With hybrid DFT (HSE06), we obtain for tetragonal SrPbP in P4/nmm a calculated band gap of 0.00 eV.

Calculations on tetragonal ordered In$_{0.8}$Al$_{0.2}$Sb in I$\bar{4}$m2 with PET-OMAD-S (machine-learned potential) yield an elastic constant C44 of 28.28 GPa, a Poisson's ratio (Hill average) of 0.291, a Vickers hardness (empirical estimate) of 3.164 GPa, a longitudinal speed of sound in a polycrystal of 3.618 km/s, a transverse speed of sound in a polycrystal of 1.962 km/s and an elastic Debye temperature of 202.4 K.